Calculated properties

* α-cristobalite SiO₂(101) surface with 4.9 single silanol groups/nm², reaction O-GaEt2* + H2O2 → O-GaEt(OEt)* + H2O (oxidant's insertion; following O-H* + GaEt3 → O-GaEt2* + C2H6; the grafted Ga is bonded to one O and one OH of the surface), 1.63 nm² cell: rev-vdW-DF2//r²SCAN+rVV10 (remark: not checked against measurements; a higher saddle may lie on the way; the saddle covers only a later part of the step; the saddle covers only part of the step) reverse activation energy relative to the adsorbed products 0.09 eV
* clean tetragonal SrTiO₃(001) with TiO₂ as the outermost layer, etch step *TiCl + HCl(g) → *TiCl-Cl + H (on 1 O) (HCl splitting its H-Cl bond; once the site has reacted with 1 HCl), 1.21 nm² cell: rev-vdW-DF2//r²SCAN+rVV10 (remark: not checked against measurements; a higher saddle may lie on the way; other bonds change too; the product isn't quite the equation's; the saddle covers only a later part of the step; the saddle covers only part of the step; the saddle may be that of another motion) backward reaction barrier 1.09 eV
* Si(100)-(2×1), with one H on each dimer atom, etch step F2(g) → 2 F (together on a further Si), with the surface's Si-Si and Si-H parted, and Si-H formed (the first reaction of F2 near the Si-Si dimer bond of (*Si)2(*SiH)SiF), 1.18 nm² cell: HSE06-D3(BJ)//r²SCAN+rVV10 (remark: r2SCAN+rVV10 missed its lab check on barriers; another bond may react more easily; other bonds change too; the saddle may be that of another motion) backward reaction barrier 7.29 eV
* m-ZrO₂(001) with a bridging OH density of 7.5 nm⁻², etch step *Zr + *OH + HF(g) + NH3(g) → *Zr-F + H2O(g) + NH3(g) (HF turning OH into H2O, with NH3 as the proton's relay), 1.07 nm² cell: r²SCAN+rVV10 (remark: not checked against measurements; a higher saddle may lie on the way; a lower path may exist; the saddle covers only a later part of the step; the saddle covers only part of the step) activation barrier in the backward direction from an intermediate 0.01 eV
* O3≡Si• dangling bond near the SiO₂/Si₀.₅Ge₀.₅(001) interface, with the Si₀.₅Ge₀.₅ pseudomorphically strained to Si, 3.6 Å into the amorphous SiO2 from interface 2, total charge 0, reaction: Si-H + HCl → Si-Cl + H2: HISS (remark: one path at one site in one model; the products have a lower arrangement; not checked against measurements) activation energy for the reverse reaction, Ea,r 2.24 eV, energy of the final state relative to the initial state -0.39 eV
* Si dangling-bond centre with three Si neighbours near the interface of SiO₂ and Si₀.₇₅Ge₀.₂₅(001) strained to Si, 0.8 Å into the Si0.75Ge0.25 from interface 2, total charge +1, reaction: Si-H → bare Si + H on a nearby anion: r2SCAN meta-GGA (remark: one path at one site in one model; the same calculation in HSE06 missed its lab check) activation energy for the reverse reaction, Ea,r 0.00 eV
* bare GaP(110), etch step CF4(g) → CF3 (near the surface, with no covalent bond to it) + F (on 1 Ga) (CF4 breaking its C-F bond), 1.25 nm² cell: HSE06-D3(BJ)//r²SCAN+rVV10 (remark: not checked against measurements; a spin crossing wasn't calculated; its electronic state is in doubt) backward reaction barrier 0.38 eV
* ScF3(100) at its fivefold site, ligand transfer F* + BBr3 → Br* + BFBr2, which hands Br to a top Sc atom (originally bonded to 5 F), 1.62 nm² cell: RPBE//r²SCAN+rVV10 (remark: r2SCAN+rVV10 missed its lab check on barriers; a higher saddle may lie on the way; a lower path may exist; the saddle covers only a later part of the step; the saddle covers only part of the step) reverse activation energy from the adsorbed products 0.79 eV
* pristine ZrN(100) surface, etch step *NH2 + *NH → *N + NH3(g) (NH3 forming from NH2 and a neighbouring NH; once the site has reacted with 3 HCl), 1.36 nm² cell: r²SCAN+rVV10 (remark: not checked against measurements; a higher saddle may lie on the way; its electronic state is in doubt; the initial surface may have a lower form; the saddle covers only a later part of the step; the saddle covers only part of the step) reverse activation energy from the adsorbed products 1.22 eV
* AlN(101̄0) surface with one OH on every surface Al atom and one H on every surface N atom, etch step *Al + *OH + HCl(g) + H2O(g) → *Al-Cl + H2O(g) + H2O(g) (HCl turning OH into H2O, with H2O as the proton's relay), 0.93 nm² cell: r²SCAN+rVV10 (remark: not checked against measurements; a higher saddle may lie on the way; the saddle covers only a later part of the step; the saddle covers only part of the step; the surface is metastable, as it has a lower form) activation barrier in the backward direction from an intermediate 0.65 eV
* Si dangling bond back-bonded to three O atoms near the SiO₂/Si(110) interface, 4.3 Å into the amorphous SiO2 from interface 2, total charge 0, reaction: Si-H + H2O → Si-OH + H2: r2SCAN meta-GGA (remark: one path at one site in one model; may include a change elsewhere in the stack; not checked against measurements) activation energy for the reverse reaction, Ea,r 2.14 eV
* O vacancy near the interface in HfO₂/SiO₂/Si(110), 0.4 Å into the amorphous SiO2 from interface 3, the second interface of SiO2 with HfO2, total charge 0, reaction: Si-Si + H2 → Si-H + H-Si: HSE06 hybrid DFT (remark: one path at one site in one model; not checked against measurements) activation energy for the reverse reaction, Ea,r 2.54 eV
* Si₀.₅Ge₀.₅(100)-(2×1) slab whose dimer atoms each carry one H, reaction Si-H* + SiH3(NiPr2) → Si-SiH3* + HNiPr2 (ligand exchange on a hydrogen-ended surface), 1.22 nm² cell: RPBE//r²SCAN+rVV10 (remark: not checked against measurements; a higher saddle may lie on the way; one random arrangement of the alloy; the by-product is still bonded) reverse activation energy from the adsorbed products 0.45 eV
* hydroxylated ZnO(101̄0) (wurtzite) with 3.0 terminal OH, 3.0 bridging OH and 3.0 H₂O per square nanometre, reaction O-H* + Zr(NMe2)4 → O-Zr(NMe2)3* + HNMe2 (first ligand exchange), 1.34 nm² cell: HSE06-D3(BJ)//r²SCAN+rVV10 (remark: r2SCAN+rVV10 missed its lab check on barriers; a barrierless path may exist; a higher saddle may lie on the way; a lower path may exist; the saddle covers only a later part of the step; the saddle covers only part of the step) reverse activation energy from the adsorbed products 0.27 eV
* chlorinated monoclinic HfO2(-111), with 9.2 Cl per nm², ligand transfer Cl* + Al(CH3)3 → CH3* + AlCl(CH3)2, which hands CH3 to a top Hf atom (originally bonded to 4 O and 3 Cl), 1.31 nm² cell: r²SCAN+rVV10 (remark: this method missed its lab check on barriers; a far lower form of the product probably exists; a lower path may exist; includes the strain of a crowded layer) reverse activation energy from the adsorbed products 0.85 eV
* β-Si₃N₄(0001) surface with 6.0 NH₂ groups and 6.0 NH groups per nm², etch step (*N)2(*NH)SiCl + HF(g) → (*N)(*NH)SiClF + *NH (HF breaking the Si-N back bond (to *N)), 1.50 nm² cell: HSE06-D3(BJ)//r²SCAN+rVV10 with a ωB97M-V cluster correction (remark: r2SCAN+rVV10 missed its lab check on barriers; a higher saddle may lie on the way; the saddle covers only a later part of the step; the saddle covers only part of the step) ΔE‡_rev 0.72 eV
* Cl-terminated Ge(100)-(2×1), one Cl per dimer atom, etch step Br(g) → Br (on the site's own Ge), with none of the surface's bonds parted (the first reaction of Br• near the Ge-Ge dimer bond of (*Ge)2(*GeCl)GeCl), 1.28 nm² cell: HSE06-D3(BJ)//r²SCAN+rVV10 (remark: this method missed its lab check on barriers; a barrierless path may exist; another bond may react more easily; its electronic state is in doubt; semilocal DFT tends to lower or remove radicals' barriers; the etchant has already bound at the start; the saddle covers only part of the step; the saddle may be that of another motion) backward reaction barrier 0.21 eV
* Co(0001) clean surface, reaction SiCl4 → SiCl3* + Cl* (dissociative adsorption), 0.84 nm² cell: r²SCAN+rVV10 (remark: this method missed its lab check on barriers; other bonds change too) backward reaction barrier 2.16 eV
* otherwise H-covered Ge(001) with a (2×1) reconstruction, reaction SiHCl3(g) → SiHCl2* + Cl* (dissociative adsorption; SiHCl2 goes to the Ge atom and Cl to the Ga atom) at the two atoms of one dimer (bare Ge and bare Ga), 2.56 nm² cell: HSE06-D3(BJ)//r²SCAN+rVV10 (remark: r2SCAN+rVV10 missed its lab check on barriers; its electronic state is in doubt) backward reaction barrier 1.42 eV
* Ti(0001) clean surface, reaction Ti(NMe2)4 → Ti(NMe2)3* + NMe2* (dissociative adsorption), 1.19 nm² cell: RPBE//r²SCAN+rVV10 (remark: r2SCAN+rVV10 missed its lab check on barriers; a higher saddle may lie on the way; its electronic state is in doubt; r2SCAN+rVV10's magnetism here may be an artefact; the saddle covers only a later part of the step; the saddle covers only part of the step) backward reaction barrier 0.15 eV